AuRhZrSc in #99; DFT-r2SCAN; N(E_F) including spin-orbit coupling 0.82 per eV per atom
MnTa in #221; DFT-r2SCAN; N(E_F) including spin-orbit coupling 0.21 per eV per atom; atomization energy per atom with SOC 5.52 eV atom⁻¹
Pd4SnSe8 in F-43m; DFT-r2SCAN; N(E_F) including spin-orbit coupling 0.76 per eV per atom
Ag₃Te in #139; DFT-r2SCAN; N(E_F) including spin-orbit coupling 0.16 per eV per atom